DFT results

Crystal; Space group; Case; Theory; Remark; Result; experiment
Li8PbO6; R-3; -; HSE06@PBE; -; computed band gap 4.03 eV; -
Zn2NBr; -; two-dimensional (2D) nanosheet, in-plane ε_xx = ε_yy = +1%; PET-OMat-S (machine-learned potential); -; lowest optical phonon at the zone centre (negative if imaginary) 68.44 cm⁻¹; -
CoCuSi2; Pmc2_1; -; GGA-PBEsol; -; longest distance from Co to its first shell of neighbours 2.354 Å; -
alumotantite (AlTaO4); -; under biaxial strain of +1.6% in the (010) plane; GGA-PBEsol; without LO-TO splitting; highest zone-center phonon frequency 828 cm⁻¹; -
Zn2HfGeO6; R3; -; GGA-PBE; -; computed smallest direct gap 2.827 eV; -
wurtzite MgTe; -; at 1 gigapascals; GW (G0W0@PBE); -; computed band gap 3.86 eV; MgTe (β, wurtzite, P63mc) at ambient pressure: band gap 3.49 eV (direct)
BaMn2Sb2O8; R-3; -; r²SCAN; -; net magnetic moment 0.00 μB per atom; -
Sn2PbSe3; P-3m1; -; PET-OMAD-S (machine-learned potential); -; volume 27.0 Å³ per atom; -